Relaxed structures from a DFT study of Ni on Si's site at the Si core of the Lomer edge dislocation in SiC (F-43m)

They can include metastable forms and reference structures, such as a clean host or a free molecule. Learned potentials proposed many of the starting structures, and made any amorphous part.

The defect in the dipole's cell (C280NiSi279, charge -1, net moment 1 μB), relaxed in r2SCAN:
560
Lattice="15.3561 -15.482 -1.5404 15.3562 15.482 1.5401 0 0 12.3218" pbc="T T T"
Si 15.317 -13.822 0
C 13.917 -12.655 0
C 16.969 -12.726 0
Si 15.749 -9.399 0
Si 18.826 -9.44 0.001
Si 12.739 -9.322 0
Si 9.729 -9.207 0
C 20.432 -8.35 0
C 14.278 -8.268 0
C 17.313 -8.302 0.001
C 8.188 -8.196 -0.001
C 11.273 -8.212 0
Si 6.657 -5.156 -0.001
Si 9.729 -5.169 0.004
Si 12.738 -5.079 0.003
Si 15.731 -4.99 0
Si 18.82 -4.948 0
Si 21.967 -4.879 0
Si 25.124 -4.879 0
C 8.2 -4.19 0.005
C 11.204 -4.071 0.006
C 5.189 -4.05 -0.003
C 14.166 -3.909 0.001
C 17.214 -3.86 0
C 20.339 -3.79 0
C 26.751 -3.79 0
C 23.545 -3.691 0
Si 7.046 -1.027 0.011
Si 9.337 -1.042 0.008
Si 4.184 -0.678 -0.002
Si 12.19 -0.678 0
Si 1.132 -0.583 -0.001
Si 15.244 -0.583 0
Si 18.351 -0.515 0
Si 28.737 -0.516 0
Si 21.548 -0.364 0
Si 25.54 -0.364 0
C 15.069 -14.907 1.54
Si 14.076 -11.567 1.54
Si 17.125 -11.633 1.54
C 18.759 -10.557 1.54
C 15.666 -10.491 1.54
C 12.679 -10.378 1.54
Si 8.188 -7.183 1.541
Si 11.276 -7.192 1.542
Si 14.289 -7.2 1.541
Si 17.324 -7.192 1.54
Si 20.435 -7.203 1.54
Si 23.545 -7.207 1.54
C 6.642 -6.178 1.54
C 9.74 -6.186 1.544
C 12.782 -6.125 1.542
C 15.788 -6.083 1.541
C 18.867 -6.073 1.54
C 21.989 -6.033 1.54
Si 8.188 -3.177 1.539
Si 5.261 -3.011 1.54
Si 11.124 -3.022 1.542
Si 14.038 -2.823 1.54
Si 17.094 -2.759 1.54
Si 20.255 -2.666 1.54
Si 26.836 -2.666 1.54
Si 23.545 -2.536 1.54
C 9.608 -2.054 1.545
C 3.933 -1.758 1.541
C 12.445 -1.761 1.54
C 15.463 -1.671 1.54
C 18.557 -1.612 1.54
C 28.531 -1.612 1.54
C 21.77 -1.48 1.54
C 25.318 -1.48 1.54
Si 6.228 1.436 1.538
Si 10.139 1.431 1.54
Si 3.05 1.597 1.539
Si 13.324 1.596 1.54
Si 16.415 1.661 1.54
Si 19.437 1.758 1.54
Si 27.651 1.757 1.54
Si 22.255 2.085 1.54
Si 24.833 2.085 1.54
C 8.188 2.413 1.541
C 4.777 2.662 1.542
C 11.595 2.655 1.541
C 14.761 2.756 1.54
C 17.814 2.828 1.54
C 20.7 3.047 1.54
C 26.387 3.046 1.54
C 23.544 3.321 1.54
Si 6.623 5.946 1.54
Si 9.754 5.946 1.54
Si 12.903 6.038 1.539
Si 15.985 6.086 1.539
Si 18.995 6.164 1.54
Si 22.003 6.276 1.54
C 8.189 7.114 1.541
C 11.301 7.131 1.54
C 14.418 7.177 1.539
C 17.456 7.218 1.539
C 20.461 7.275 1.539
Si 19.007 10.42 1.537
Si 12.916 10.535 1.54
Si 16.007 10.496 1.54
C 14.52 11.622 1.54
C 17.571 11.577 1.54
C 6.778 -2.043 1.552
Si 15.317 -13.822 3.081
C 13.917 -12.655 3.081
C 16.969 -12.726 3.08
Si 15.75 -9.4 3.081
Si 18.827 -9.44 3.08
Si 12.74 -9.324 3.081
Si 9.73 -9.209 3.081
C 20.432 -8.35 3.08
C 14.28 -8.269 3.081
C 17.313 -8.302 3.08
C 8.188 -8.198 3.081
C 11.275 -8.215 3.081
Si 6.652 -5.161 3.081
Si 9.727 -5.166 3.081
Si 12.736 -5.076 3.081
Si 15.73 -4.989 3.081
Si 18.82 -4.948 3.081
Si 21.967 -4.879 3.081
Si 25.124 -4.879 3.081
C 8.191 -4.181 3.081
C 5.182 -4.058 3.081
C 11.201 -4.066 3.081
C 14.165 -3.908 3.081
C 17.214 -3.86 3.081
C 20.339 -3.79 3.081
C 26.751 -3.79 3.081
C 23.545 -3.691 3.081
Si 7.042 -1.036 3.081
Si 9.339 -1.044 3.081
Si 4.183 -0.677 3.08
Si 12.194 -0.679 3.081
Si 1.131 -0.583 3.081
Si 15.247 -0.584 3.081
Si 18.352 -0.515 3.081
Si 28.737 -0.516 3.08
Si 21.549 -0.364 3.081
Si 25.54 -0.364 3.081
C 5.899 0.381 3.08
C 10.48 0.375 3.081
C 2.801 0.515 3.081
C 13.575 0.513 3.081
C 16.663 0.575 3.081
C 19.76 0.672 3.081
C 27.328 0.671 3.081
C 22.725 1.068 3.081
C 24.363 1.067 3.081
Si 8.188 3.576 3.08
Si 4.906 3.763 3.08
Si 11.467 3.76 3.081
Si 14.607 3.849 3.081
Si 17.657 3.918 3.08
Si 20.609 4.1 3.08
Si 26.479 4.098 3.08
Si 23.544 4.287 3.08
C 6.596 4.787 3.08
C 9.78 4.786 3.081
C 12.971 4.921 3.081
C 16.067 4.992 3.08
C 19.053 5.107 3.08
C 22.013 5.268 3.08
C 25.075 5.267 3.08
Si 11.299 8.279 3.081
Si 14.409 8.289 3.081
Si 17.448 8.289 3.079
Si 20.461 8.297 3.08
C 9.745 9.448 3.081
C 12.867 9.408 3.081
C 15.946 9.4 3.08
C 18.957 9.367 3.079
Si 14.641 12.725 3.08
Si 17.698 12.662 3.08
C 16.27 13.812 3.081
C 15.069 -14.908 4.621
Si 14.076 -11.567 4.621
Si 17.125 -11.634 4.621
C 18.757 -10.554 4.617
C 15.665 -10.492 4.621
C 12.679 -10.378 4.621
Si 8.188 -7.183 4.621
Si 11.275 -7.192 4.62
Si 14.289 -7.2 4.62
Si 17.325 -7.193 4.621
Si 20.435 -7.204 4.621
Si 23.545 -7.207 4.621
C 6.642 -6.178 4.622
C 9.74 -6.186 4.618
C 12.782 -6.125 4.619
C 15.789 -6.083 4.621
C 18.867 -6.074 4.621
C 21.989 -6.034 4.621
Si 8.188 -3.176 4.623
Si 5.261 -3.011 4.622
Si 11.124 -3.022 4.62
Si 14.038 -2.823 4.621
Si 17.093 -2.758 4.621
Si 20.255 -2.666 4.621
Si 26.836 -2.666 4.621
Si 23.545 -2.536 4.621
C 9.608 -2.054 4.617
C 6.778 -2.043 4.609
C 3.933 -1.758 4.62
C 12.445 -1.761 4.621
C 15.463 -1.671 4.621
C 18.557 -1.612 4.621
C 28.531 -1.612 4.621
C 21.77 -1.48 4.621
C 25.318 -1.48 4.621
Si 6.228 1.436 4.622
Si 10.139 1.432 4.622
Si 3.05 1.597 4.622
Si 13.324 1.596 4.621
Si 16.415 1.661 4.621
Si 19.437 1.758 4.621
Si 27.651 1.757 4.621
Si 22.254 2.085 4.621
Si 24.833 2.085 4.621
C 8.188 2.413 4.62
C 4.777 2.662 4.619
C 11.595 2.655 4.621
C 14.761 2.756 4.621
C 17.814 2.829 4.621
C 20.7 3.047 4.621
C 26.387 3.046 4.621
C 23.544 3.321 4.621
Si 6.623 5.946 4.621
Si 9.754 5.946 4.621
Si 12.903 6.038 4.622
Si 15.985 6.085 4.621
Si 18.994 6.163 4.621
Si 22.002 6.275 4.621
C 8.189 7.114 4.62
C 11.301 7.131 4.621
C 14.418 7.177 4.622
C 17.456 7.218 4.621
C 20.46 7.274 4.621
Si 19.002 10.413 4.621
Si 12.915 10.535 4.621
Si 16.005 10.494 4.621
C 14.519 11.622 4.621
C 17.57 11.576 4.621
C 5.887 0.379 6.149
Si 15.316 -13.823 6.162
C 13.916 -12.655 6.161
C 16.968 -12.726 6.161
Si 15.749 -9.4 6.161
Si 18.827 -9.443 6.161
Si 12.739 -9.322 6.161
Si 9.729 -9.207 6.162
C 20.432 -8.352 6.161
C 14.278 -8.268 6.161
C 17.314 -8.304 6.161
C 8.188 -8.196 6.162
C 11.273 -8.212 6.161
Si 6.657 -5.156 6.162
Si 9.729 -5.168 6.158
Si 12.738 -5.079 6.159
Si 15.731 -4.99 6.161
Si 18.82 -4.948 6.161
Si 21.966 -4.879 6.161
Si 25.124 -4.879 6.161
C 8.199 -4.189 6.157
C 11.204 -4.07 6.156
C 5.188 -4.05 6.164
C 14.166 -3.909 6.161
C 17.214 -3.86 6.161
C 20.339 -3.79 6.161
C 26.751 -3.79 6.161
C 23.545 -3.691 6.161
Si 7.045 -1.027 6.151
Si 9.337 -1.041 6.154
Si 4.184 -0.678 6.163
Si 12.19 -0.678 6.162
Si 1.132 -0.583 6.163
Si 15.244 -0.583 6.161
Si 18.351 -0.515 6.161
Si 28.737 -0.516 6.161
Si 21.548 -0.364 6.161
Si 25.539 -0.364 6.161
C 10.478 0.376 6.16
C 2.8 0.514 6.161
C 13.572 0.513 6.161
C 16.661 0.575 6.161
C 19.758 0.672 6.161
C 27.328 0.671 6.161
C 22.724 1.068 6.161
C 24.362 1.067 6.161
Si 8.186 3.576 6.163
Si 4.906 3.767 6.158
Si 11.461 3.755 6.164
Si 14.604 3.848 6.162
Si 17.655 3.917 6.162
Si 20.608 4.1 6.161
Si 26.479 4.098 6.161
Si 23.543 4.287 6.161
C 6.597 4.788 6.159
C 9.779 4.787 6.16
C 12.968 4.918 6.163
C 16.065 4.991 6.162
C 19.052 5.107 6.162
C 22.013 5.268 6.162
C 25.074 5.267 6.162
Si 11.299 8.279 6.161
Si 14.409 8.29 6.162
Si 17.448 8.289 6.162
Si 20.461 8.297 6.162
C 9.745 9.448 6.161
C 12.867 9.408 6.161
C 15.946 9.4 6.162
C 18.957 9.367 6.163
Si 14.641 12.725 6.161
Si 17.698 12.662 6.162
C 16.27 13.812 6.161
C 6.811 -2.039 7.645
C 15.062 -14.909 7.701
Si 14.075 -11.567 7.701
Si 17.124 -11.635 7.701
C 18.758 -10.558 7.701
C 15.665 -10.491 7.701
C 12.678 -10.378 7.701
Si 8.188 -7.18 7.702
Si 11.273 -7.189 7.702
Si 14.288 -7.199 7.701
Si 17.325 -7.194 7.701
Si 20.435 -7.205 7.701
Si 23.545 -7.208 7.701
C 6.643 -6.174 7.703
C 9.738 -6.18 7.702
C 12.781 -6.123 7.701
C 15.788 -6.084 7.701
C 18.867 -6.074 7.701
C 21.989 -6.034 7.701
Si 8.186 -3.163 7.702
Si 5.28 -2.981 7.707
Si 11.131 -3.029 7.695
Si 14.038 -2.824 7.701
Si 17.093 -2.759 7.701
Si 20.254 -2.666 7.701
Si 26.836 -2.666 7.701
Si 23.545 -2.536 7.701
C 9.62 -2.065 7.679
C 3.93 -1.754 7.702
C 12.446 -1.765 7.699
C 15.461 -1.671 7.701
C 18.556 -1.611 7.701
C 28.531 -1.612 7.701
C 21.769 -1.48 7.701
C 25.318 -1.48 7.701
Si 6.2 1.404 7.715
Si 10.095 1.431 7.701
Si 3.05 1.593 7.707
Si 13.307 1.596 7.701
Si 16.408 1.661 7.701
Si 19.434 1.758 7.701
Si 27.65 1.757 7.702
Si 22.253 2.085 7.701
Si 24.832 2.084 7.702
C 8.198 2.415 7.696
C 11.578 2.643 7.705
C 4.774 2.674 7.691
C 14.752 2.752 7.703
C 17.81 2.827 7.702
C 20.698 3.046 7.701
C 26.386 3.046 7.701
C 23.542 3.321 7.701
Si 6.623 5.943 7.702
Si 9.754 5.946 7.702
Si 12.902 6.038 7.702
Si 15.984 6.086 7.702
Si 18.994 6.164 7.702
Si 22.002 6.276 7.702
C 8.188 7.113 7.701
C 11.301 7.131 7.701
C 14.418 7.177 7.702
C 17.456 7.218 7.703
C 20.461 7.275 7.702
Si 19.007 10.42 7.705
Si 12.916 10.535 7.701
Si 16.006 10.496 7.702
C 14.52 11.622 7.701
C 17.571 11.577 7.702
Si 15.316 -13.822 9.24
C 13.916 -12.655 9.242
C 16.968 -12.726 9.242
Si 15.749 -9.4 9.241
Si 18.827 -9.443 9.241
Si 12.739 -9.322 9.242
Si 9.729 -9.207 9.242
C 20.432 -8.352 9.241
C 14.278 -8.268 9.242
C 17.313 -8.304 9.242
C 8.188 -8.196 9.242
C 11.273 -8.211 9.242
Si 9.724 -5.16 9.242
Si 6.656 -5.148 9.242
Si 12.736 -5.077 9.242
Si 15.73 -4.99 9.241
Si 18.819 -4.948 9.241
Si 21.966 -4.879 9.241
Si 25.124 -4.879 9.241
C 8.195 -4.173 9.242
C 11.202 -4.064 9.242
C 5.192 -4.04 9.242
C 14.165 -3.909 9.241
C 17.214 -3.86 9.241
C 20.339 -3.79 9.241
C 26.751 -3.79 9.241
C 23.545 -3.692 9.241
Si 9.264 -1.145 9.243
Ni 7.032 -0.955 9.242
Si 4.203 -0.667 9.241
Si 12.159 -0.7 9.242
Si 1.13 -0.581 9.242
Si 15.232 -0.587 9.242
Si 18.347 -0.516 9.241
Si 28.735 -0.515 9.241
Si 21.547 -0.365 9.241
Si 25.539 -0.364 9.241
C 5.768 0.436 9.24
C 10.359 0.35 9.242
C 2.784 0.504 9.242
C 13.535 0.511 9.242
C 16.648 0.575 9.242
C 19.754 0.672 9.242
C 27.325 0.671 9.241
C 22.722 1.068 9.241
C 24.36 1.067 9.242
Si 8.19 3.572 9.241
Si 4.907 3.759 9.241
Si 11.459 3.755 9.242
Si 14.602 3.848 9.242
Si 17.654 3.917 9.242
Si 20.607 4.1 9.242
Si 26.478 4.099 9.242
Si 23.543 4.287 9.242
C 6.598 4.784 9.241
C 9.779 4.788 9.242
C 12.967 4.918 9.242
C 16.064 4.99 9.242
C 19.052 5.106 9.242
C 22.012 5.268 9.242
C 25.074 5.267 9.242
Si 11.299 8.279 9.242
Si 14.41 8.29 9.242
Si 17.45 8.291 9.243
Si 20.463 8.3 9.242
C 9.745 9.448 9.242
C 12.867 9.408 9.242
C 15.947 9.401 9.242
C 18.959 9.369 9.244
Si 14.643 12.726 9.241
Si 17.704 12.668 9.242
C 16.269 13.811 9.241
C 15.069 -14.908 10.782
Si 14.075 -11.567 10.781
Si 17.125 -11.634 10.781
C 18.757 -10.555 10.785
C 15.665 -10.491 10.782
C 12.678 -10.378 10.782
Si 8.188 -7.18 10.781
Si 11.273 -7.189 10.782
Si 14.288 -7.199 10.782
Si 17.325 -7.193 10.782
Si 20.435 -7.204 10.781
Si 23.545 -7.207 10.781
C 6.643 -6.174 10.78
C 9.739 -6.18 10.781
C 12.781 -6.123 10.782
C 15.788 -6.083 10.782
C 18.867 -6.074 10.781
C 21.989 -6.034 10.782
Si 8.187 -3.164 10.783
Si 5.28 -2.981 10.776
Si 11.132 -3.029 10.789
Si 14.038 -2.824 10.782
Si 17.093 -2.759 10.782
Si 20.254 -2.666 10.781
Si 26.836 -2.666 10.782
Si 23.545 -2.536 10.782
C 9.621 -2.066 10.806
C 6.812 -2.04 10.839
C 3.931 -1.754 10.781
C 12.447 -1.765 10.784
C 15.461 -1.671 10.782
C 18.556 -1.611 10.782
C 28.531 -1.612 10.782
C 21.769 -1.48 10.782
C 25.318 -1.48 10.782
Si 6.201 1.404 10.767
Si 10.095 1.431 10.782
Si 3.05 1.593 10.776
Si 13.307 1.596 10.782
Si 16.408 1.661 10.782
Si 19.434 1.758 10.782
Si 27.65 1.757 10.781
Si 22.253 2.085 10.782
Si 24.832 2.084 10.781
C 8.198 2.415 10.787
C 11.577 2.643 10.778
C 4.774 2.673 10.792
C 14.752 2.752 10.781
C 17.81 2.827 10.781
C 20.698 3.046 10.782
C 26.386 3.046 10.782
C 23.542 3.321 10.782
Si 6.623 5.943 10.781
Si 9.754 5.946 10.782
Si 12.902 6.038 10.781
Si 15.984 6.086 10.781
Si 18.995 6.164 10.782
Si 22.003 6.276 10.782
C 8.188 7.113 10.782
C 11.301 7.131 10.782
C 14.418 7.177 10.782
C 17.456 7.218 10.782
C 20.461 7.275 10.782
Si 19.011 10.426 10.782
Si 12.916 10.535 10.782
Si 16.008 10.497 10.782
C 14.521 11.623 10.782
C 17.572 11.579 10.782
C 5.888 0.379 12.333
C 10.478 0.376 12.323
C 2.801 0.514 12.322
C 13.573 0.513 12.322
C 16.661 0.575 12.322
C 19.758 0.672 12.322
C 27.328 0.671 12.322
C 22.724 1.067 12.322
C 24.362 1.067 12.322
Si 8.186 3.576 12.32
Si 4.906 3.767 12.324
Si 11.461 3.755 12.319
Si 14.604 3.848 12.321
Si 17.656 3.917 12.322
Si 20.608 4.1 12.322
Si 26.479 4.099 12.322
Si 23.543 4.287 12.322
C 6.597 4.788 12.324
C 9.779 4.787 12.323
C 12.968 4.918 12.32
C 16.065 4.991 12.321
C 19.053 5.106 12.322
C 22.013 5.268 12.322
C 25.074 5.267 12.322
Si 11.299 8.279 12.322
Si 14.41 8.29 12.321
Si 17.45 8.291 12.321
Si 20.463 8.3 12.321
C 9.745 9.448 12.322
C 12.867 9.408 12.322
C 15.947 9.401 12.322
C 18.959 9.369 12.32
Si 14.643 12.725 12.322
Si 17.704 12.668 12.321
C 16.269 13.811 12.322
